| formula | space group | method | remark | top zone-centre optical mode [cm⁻¹] |
|---|---|---|---|---|
| Mg5ZnSe (magnesium zinc selenide) | P4/mmm | HSE06 | without LO-TO splitting | 266 |